Computed values

With LC-ωPBE-D3(BJ)/SMD//B3LYP-D4 with no outer waters, we obtain for the aqueous conversion of [MoCl2(OH)4]²⁻ (octahedral, triplet) to [MoOCl2(OH)2]²⁻ (trigonal bipyramidal, triplet) (balanced by liquid water) (remark: not checked against measurements) a standard Gibbs energy change at 25 °C of 15.5 kJ/mol. Calculations on a surface N atom (bonded to 2 H and Si, and to W of the adsorbate; level with the adsorbate-free surface's top heavy atom) beside intact adsorbed WF6 on amorphous Si$_3$N$_4$ bearing 4.3 NH$_2$ groups and 4.3 NH groups per square nanometer (surface coverage 0.86 nm⁻²) with PBEsol ΔSCF on r2SCAN+rVV10 geometries (remark: its lab check passed, but had no case like this; one small patch, and a learned potential made the glass; the surface is metastable, as it has a lower form; partly dissociated, with a bond stretched by over 18%) yield a core-level N 1s binding energy (from the vacuum level of the adsorbate-free surface, calibrated to one measured line) of 403.55 eV and a core-level N 1s binding-energy shift (relative to the substrate's own line) of 2.38 eV. With HSE06 (partly with r2SCAN force constants) + T-matrix and Boltzmann transport, we obtain for a vacancy on O's site in MgO (Fm-3m) (charge +2, no free-carrier scattering) (remark: the same calculation in r2SCAN missed its lab check on dopants that give free carriers; the defect's scattering is probably a little low; a lower structure may have been missed; this charge state may not be the stable one) a lattice thermal conductivity at 300 K (1e17 defects/cm³) of 54.8 W/(m K), a lattice thermal conductivity at 300 K (1e18 defects/cm³) of 54.7 W/(m K), a lattice thermal conductivity at 300 K (1e19 defects/cm³) of 53.2 W/(m K), a lattice thermal conductivity at 300 K (1e20 defects/cm³) of 43.4 W/(m K) and a lattice thermal conductivity at 300 K (1e21 defects/cm³) of 22.3 W/(m K). Calculations on gaseous Sc(OMe)2 (name: dimethoxoscandium) with r2SCAN-D4//ωB97X-D3(BJ) (remark: not checked against measurements) yield a vertical ionization energy of 5.69 eV, an adiabatic ionization energy of 5.60 eV, a vertical electron affinity of 0.43 eV, an adiabatic electron affinity of 0.49 eV and an anion vertical detachment energy of 0.49 eV. With r2SCAN+rVV10, we obtain for MoS2 (P63/mmc) (2H polytype, in tension along [2-1-10], other stresses relaxed) a strain energy (at 1% tensile strain) of 1.2 meV/atom, a strain energy (at 2.5% tensile strain) of 7.0 meV/atom, a strain energy (at 5% tensile strain) of 26.2 meV/atom, a strain energy (at 7.5% tensile strain) of 54.9 meV/atom, a strain energy (at 10% tensile strain) of 90.8 meV/atom and a strain energy (at 12.5% tensile strain) of 131.8 meV/atom. Calculations on the aqueous-phase reaction of H$_3$PO$_4$, aided by H$_3$O⁺, with the silicon nitride model compound Si(NHSiH$_3$)$_2$(OH)-NHSiH$_3$ to break the Si–N bond (3 extra explicit H2O, [preassociated etchant] = 1 M, associative mechanism) with PBE0-D3(BJ)/SMD//B3LYP-D4 (remark: this method missed its lab check) yield a Gibbs energy of the reactant complex relative to the separated reactants (25 °C) of 3.5 kJ/mol, a Gibbs energy of the first transition state relative to the separated reactants (Si-O forms, 25 °C) of 36.7 kJ/mol, a Gibbs energy of the first intermediate relative to the separated reactants (adduct, 25 °C) of 9.5 kJ/mol, a Gibbs energy of the second intermediate relative to the separated reactants (adduct, 25 °C) of -2.9 kJ/mol, a Gibbs energy of the second transition state relative to the separated reactants (H transfer, 25 °C) of -2.7 kJ/mol and a Gibbs energy of the third intermediate relative to the separated reactants (adduct, 25 °C) of -11.8 kJ/mol. With hybrid DFT (HSE06), we obtain for an O atom (bonded to 2 Hf at 2.13 to 2.22 Å and 2 Zr at 2.20 to 2.26 Å; 4.9 Å from the defect's centre; 2.4 Å into the orthorhombic Hf0.5Zr0.5O2 from the interface) at an O vacancy (charge 0; 2.1 Å into the amorphous SiO2 from the interface) in a stack of Hf$_{0.5}$Zr$_{0.5}$O$_2$ (orthorhombic, (100) orientation) on SiO$_2$ (amorphous) (remark: one small model of the interface; the alloy is an ordered stand-in) an intrinsic-atomic-orbital (IAO) charge of O (ground state) of -0.82 e. With ωB97X-D3(BJ), we obtain for the transition state of the gas-phase oxidative addition Pt(acac)2 + HCl → PtH(acac)2Cl (singlet path; acac: acetylacetonate) a magnitude of the imaginary frequency of 68 cm-1 and a total Hirshfeld charge on the first reactant's atoms of 0.72 e. With r2SCAN+rVV10, we obtain for H substituting for Se in free-standing monolayer 1T-SnSe$_2$ (remark: a shallow level, mostly set by the cell's size; depends on the cell's size; such values missed their lab check) a transition level above valence band (+1/0) of 0.79 eV, a transition level below conduction band (+1/0) of 0.32 eV and a transition level relative to the vacuum level (+1/0) of -5.55 eV. Calculations on the gas-phase reaction Mo(SiH3)F5 → MoF5 + SiH3 with PBE0-D3(BJ) (remark: not checked against measurements) yield a bond dissociation enthalpy at 298 K of 91.0 kJ/mol and a reaction entropy at 298 K and 1 bar of 173 J/(mol K). With DFT (r2SCAN), we obtain for an O atom (bonded to 2 In and 1 Ga; to 3 In and 1 Ga without the defect; 3.75 Å from the defect) at interstitial H (charge +1; as a hydroxyl; nearest metals Ga at 2.3 Å, Zn at 2.4 Å, Ga at 2.5 Å, Ga at 2.9 Å and In at 3.3 Å) in amorphous In-Ga-Zn oxide (In:Ga:Zn = 2:1:2) (remark: not checked against measurements; a learned potential made the glass; includes a lasting rearrangement of the glass; without the cell's charged background, about 0.2 eV higher per unit of positive charge; with the core hole its sign may differ) an initial-state O 1s binding-energy shift (relative to its element's mean in the defect-free film) of 0.12 eV and an initial-state O 1s binding-energy shift (relative to the same atom without the defect) of -0.04 eV. With r2SCAN+rVV10//rev-vdW-DF2, we obtain for O atom transfer from adsorbed CH$_3$O to the Si-terminated (112) surface of tetragonal MoSi$_2$, leaving CH$_3$* (remark: the same calculation in rev-vdW-DF2 missed its lab check) an activation barrier from the adsorbed reactant of 1.99 eV.